| formula | space group | system | method | E_strain [meV atom⁻¹] | uniaxial stress (tension positive) [GPa] |
|---|---|---|---|---|---|
| 2H-LiNbS2 | P63/mmc | -3.6% uniaxial strain along [11-20] | PBEsol | 12.81 | -7.413 |